With r2SCAN, we obtain for Th2Si (I4/mcm) an E_f of -0.56 eV/atom.
Calculations on AuBe (P213) with r2SCAN yield an E_f of -0.14 eV/atom.
Calculations on wurtzite Si0.5Ge0.5 (P63mc) with PBE+D2 (remark: doubtful: it includes the strain energy of another functional's geometry) yield an E_f of 0.05 eV/atom.
With r2SCAN, we obtain for Be3VO4 (Pm-3m) an E_f of -2.06 eV/atom.
Calculations on Cu2SiO4 (I41/amd) with PBE yield an E_f of -1.42 eV/atom.
With r2SCAN, we obtain for BaCaHf2O6 (P4/mmm) an E_f of -3.56 eV/atom.
With PBE, we obtain for GaAlS3 (Pmn21) an E_f of -0.79 eV/atom.
With MACE-MPA-0 (machine-learned potential), we obtain for InGaSiO4 (C2/m) an E_f of -1.90 eV/atom.